Compound; Symmetry; Case; Method; Remark; Substitution energy E_sub [eV]
Cr2Ta2C3; P-1, #2; W-on-Ta substitution (W_Ta), substitution level 1/10; r²SCAN+SOC; doubtful: it includes the strain energy of another functional's geometry; 1.7